Calculated properties

At the RPBE level, Zr2PtNi [P4/mmm, tetragonal] shows a D(E) averaged from about 0.2 eV below to about 0.2 eV above EF of 1.167 states/eV per atom and an average Fermi velocity of 3.839 10⁵ m/s.